DFT results

We ran r2SCAN+rVV10 on an antipolar Pbca HfO2 (100) slab in vacuum (2 cation layers) (indexed on a 10.0 × 5.2 × 5.0 Å cell, bare) (remark: not checked against measurements) and found that its surface stress along the cell's 5.04 Å edge (positive if tensile) is -3.81 N/m, its surface stress perpendicular to the cell's 5.04 Å edge (positive if tensile) is -0.19 N/m and its magnitude of the shear surface stress along the cell's 5.04 Å edge is 0.00 N/m.
When a substrate-free Hf0.5Zr0.5O2 film with a thickness of 8 cation layers, cut parallel to the (001) plane of the polar Pca21 crystal (polar axis c, Hf and Zr in alternate planes, with 1 × (F⁻ added on the positive face and O replaced by F on the negative face) per 26 Å² cell) is calculated with r2SCAN+rVV10 (remark: not checked against measurements), the surface stress along the cell's 5.04 Å edge (positive if tensile) is 1.92 N/m, the surface stress perpendicular to the cell's 5.04 Å edge (positive if tensile) is -0.38 N/m and the magnitude of the shear surface stress along the cell's 5.04 Å edge is 2.16 N/m.